Calculated properties

We ran PBEsol on MnCo2Sn3 [Cmmm, no. 65] and found that its near-Fermi-level density of states (DOS, window half-width ≈ 0.2 eV) is 0.637 states/eV per atom, its spin polarisation near the Fermi level is -15.26 % and its maximum local spin moment is 2.590 Bohr magnetons.
When Cd4Hg2S4TeSe [P1] (+4.5% biaxial strain in the (001) plane, other dimensions held) is calculated with MACE-MPA-0 (machine-learned potential) (remark: without LO-TO splitting), the maximum zone-center phonon frequency (no LO-TO splitting) is 230 cm^-1.
We ran MACE-MPA-0 (machine-learned potential) on MgScNi4 [F-43m] and found that its incompressibility is 130 GPa.
When AlTiTa [P4/nmm, no. 129] (cell parameters taken from MgTiTa) is calculated with r²SCAN, the near-Fermi-level density of states (DOS, window half-width ≈ 0.2 eV) is 1.092 states/eV per atom, the free-carrier plasma energy averaged over all directions is 4.500 eV, the unscreened plasma energy in the basal plane is 5.250 eV, the c-axis Drude plasma frequency is 2.368 eV, the orientation-averaged ρλ product is 9.447 10⁻¹⁶ Ω m² and the ρ0λ within the basal plane is 7.009 10⁻¹⁶ Ω m².